DFT results

manganese silicide MnSi (#123) / DFT-r2SCAN / E_form -0.20 eV per atom; vs experiment: MnSi (P213): formation enthalpy = -60.2 kJ/mol
niobium molybdenum oxide Nb₂MoO₇ (#14) / r²SCAN+rVV10 / E_form -2.70 eV per atom
CuVO3 (R3c) / r²SCAN+U+rVV10 / E_form -1.74 eV per atom
InGaSbSe (#164) / r²SCAN+rVV10 / E_form -0.39 eV per atom